DFT results

crystal  space group  system  method  remark  length of the most stretched Nb–N bond at 10.5% shear strain [Å]
cubic NbN  Fm-3m  in shear on (111) along [1-10], other stresses relaxed  r²SCAN  in r2SCAN the structure is unstable, or nearly so, even before it's strained  2.262